{"compound": "Sr2Zn3Al5", "space_group": "Ibam", "method": "r²SCAN", "E_f [eV atom⁻¹]": -0.3}
{"compound": "Cu3HfTe4", "space_group": "P-43m", "method": "r2SCAN+rVV10", "Bader partial charge averaged over Cu sites [e]": 0.10, "Bader partial charge averaged over Hf sites [e]": 1.70, "Bader partial charge averaged over Te sites [e]": -0.50}
{"compound": "NbFePt4", "space_group": "C2/m", "method": "r2SCAN with spin–orbit coupling", "magnetocrystalline anisotropy K [MJ/m³]": 2.63, "MAE [meV per magnetic atom]": 1.5, "μ₀H_a [T]": 16, "dimensionless magnetic hardness (κ)": 4.42, "theoretical limit of the magnetic energy product (BH)_max [kJ/m³]": 34, "spin magnetization [T]": 0.41}
{"compound": "La6Au2S", "space_group": "P21/c", "method": "r²SCAN", "saturation magnetization [T]": 0.060, "spin polarization P at the Fermi energy [%]": 5}
{"compound": "Sc2NiIrIn4", "space_group": "Amm2", "method": "r²SCAN", "bare plasma frequency ωpl [eV]": 3.76, "root-mean-square Fermi velocity [×10⁵ m/s]": 4.48, "ρλ [×10⁻¹⁶ Ω m²]": 16.6, "min. plasma freq. [eV]": 3.22, "largest intraband plasma frequency [eV]": 4.40, "resistivity scaling figure of merit ρλ for the best axis [×10⁻¹⁶ Ω m²]": 12.9}
{"compound": "Fr2LiCeBr6", "space_group": "Fm-3m", "method": "r2SCAN+U", "occupation n_5d per Ce atom": 1.7, "occupation n_4f per Ce atom": 1.2, "band center ε_4f − E_VBM of occupied Ce states [eV]": -0.16, "occupation n_4p per Br atom": 5.6, "band center ε_4p − E_VBM of occupied Br states [eV]": -2.31}
{"compound": "delta-yttrium(III) sulfide", "method": "r2SCAN shifted to the HSE06 gap", "refractive index n in the crystallographic c direction at λ = 589 nm": 2.54, "index of refraction along b at a wavelength of 589 nm": 2.56, "RI (589 nm, ⊥ bc plane)": 2.58, "experiment": "refractive index 2.61 (at 589 nm)"}
{"compound": "Nb4InC2As", "space_group": "P-6m2", "method": "r²SCAN", "E_f [eV atom⁻¹]": -0.6}
{"compound": "MgMnF5", "space_group": "P-1", "method": "r2SCAN+U", "electron effective mass m* [m_e]": 3.40}
{"compound": "K2NiRh2Se6", "space_group": "C2/m", "method": "r2SCAN shifted to the HSE06 gap", "computed optical absorption onset relative to Eg [eV]": 0.26, "direct absorption onset at α = 10 μm⁻¹ [eV]": 1.40, "direct absorption coefficient at 589 nm [per μm]": 23, "ideal solar cell efficiency η (thickness L = 0.5 μm, direct absorption) [%]": 24.6}
{"compound": "PbNb3S6", "space_group": "P63/mcm", "method": "r²SCAN", "remark": "metallic, and in good metals electrons carry most of the heat", "K/G": 1.61, "longitudinal sound velocity [km s⁻¹]": 4.94, "sound velocity vT (shear mode) [km s⁻¹]": 2.88, "Debye sound velocity vD [km s⁻¹]": 3.19, "Debye temperature θD [K]": 339, "amorphous limit of the lattice thermal conductivity [W/m-K]": 0.76}
{"compound": "Mg3RhBi", "space_group": "Pm", "method": "r²SCAN", "mean Mg Bader volume [Å3]": 9.6, "mean Rh Bader volume [Å3]": 35.9, "mean Bi Bader volume [Å3]": 41.6}
{"compound": "chlorate of potash phase II", "method": "r²SCAN", "m* of holes parallel to the (001) plane [m_e]": 4.5, "effective hole mass along the crystallographic c axis [m_e]": 1.7}
{"compound": "Fr(NH3)NH2", "space_group": "Pnma", "method": "r²SCAN", "mh* along b [m_e]": 4.5, "effective hole mass along the crystallographic c axis [m_e]": 11, "m*h,a [m_e]": 26}
{"compound": "Rb2Na2TeS", "space_group": "P4mm", "method": "r2SCAN+rVV10", "m* of holes parallel to the (001) plane [m_e]": 1.0, "effective hole mass along the crystallographic c axis [m_e]": 28}
{"compound": "CaSn4Te5", "space_group": "Immm", "method": "r2SCAN+rVV10", "single-crystal elastic constant C11 [GPa]": 82.4, "single-crystal elastic constant C12 [GPa]": 5.2, "single-crystal elastic constant C13 [GPa]": 48.8, "single-crystal elastic constant C22 [GPa]": 129, "single-crystal elastic constant C23 [GPa]": 5.2, "single-crystal elastic constant C33 [GPa]": 83.8}